Computed values

Formula	Space group	Method	Result
K4TlPu3Se8	R-3m	r2SCAN+rVV10	Tl local moment 0.07 Bohr magnetons; Pu local moment 4.65 Bohr magnetons
RbPb2NpCl8	P2/m	r2SCAN+U	Np local moment 3.70 Bohr magnetons